DFT results

SG4 gives Ru substituting for Rh in Heusler CuRh2Sn [Fm-3m, #225] (sublattice concentration 1/16) a near-Fermi-level density of states (DOS, window half-width ≈ 0.4 eV) of 0.593 states/eV per atom. SevenNet-0 (machine-learned potential) gives CeFSe [P4/nmm, #129] a V/N of 20.1 Å³/atom. DFT-HSE06 predicts that a (110) film of TaPt5 (about 14 Å thick ({311} on the underlying cubic axes), with Rh for the outermost Pt) has a workfunction of 4.89 eV. DFT (LDA) predicts that neutral Se on the S site (site 2 of 2) in a sheet of SSb2SeTe (20-atom cell, chemical potentials of the pure elements) (remark: doubtful: it includes the strain energy of another functional's geometry) has a defect formation enthalpy ΔH_f of 0.22 eV.